First-principles data

rhombohedral Ti3V3Pt2 (space group R32, no. 155) by r2SCAN => mean atomic volume 14.7 A^3/atom
trigonal Sc3NiAl5 (space group P31m, no. 157), neutral Al vacancy defect (9-fold site), 27 atoms/cell by AM05 => density of states N(E) averaged over approximately E_F ± 0.4 eV 0.474 states/eV per atom
cubic Sr2Ir (space group Fm-3m, no. 225), (110) surface, d_slab = 10.1 Å by rev-vdW-DF2 => WF 2.99 eV
rhombohedral Sb2SSe2 (space group R3m, no. 160) by HSE06+D3 => mean atomic volume 26.2 A^3/atom
tetragonal Ti4Cu3PtAl8 (space group I4/mmm, no. 139) by PBEsol => ΔH_mix relative to TiCuAl2 (P4/mmm) and TiPtAl2 (P4/mmm) -14.25 meV/atom
tolovkite (IrSbS), (001) surface, d_slab = 15.1 Å by HSE06 => average nearest-neighbour interatomic distance 2.419 Å, slab thickness between the outermost nuclei 13.65 Å, closest atom–atom distance 2.243 Å
rhombohedral Mg3N2 (space group R-3c, no. 167), (11-20) surface, d_slab = 5.4 Å by r²SCAN+D3(BJ) => electron affinity χ 2.35 eV
orthorhombic Cs2RbMnO4 (space group Imm2, no. 44), (100) surface, d_slab = 9.4 Å by HSE06 => surface energy 0.32 J/m²
Y2ScIrGa3SnGe (space group Pm) by LDA (remark: doubtful: it includes the strain energy of another functional's geometry) => E_f -0.80 eV/atom
rhombohedral LiSnAs (space group R-3m, no. 166) by PBEsol => lattice parameter along the a axis 4.201 Å, length of lattice vector c 25.61 Å, calculated density 5.105 g/cm³, average nearest-neighbour interatomic distance 2.671 Å, closest atom–atom distance 2.608 Å
monoclinic CaNi3Sb2 (space group C2/m, no. 12), (100) surface, d_slab = 7.1 Å by PBEsol => density of states N(E) averaged over approximately E_F ± 0.2 eV 0.824 states/eV per atom
monoclinic Ge2TeS2 (space group Cc, no. 9), Sn replacing Ge (4-fold site), sublattice concentration 1/12 by HSE06 (remark: doubtful: it includes the strain energy of another functional's geometry) => substitutional energy -0.08 eV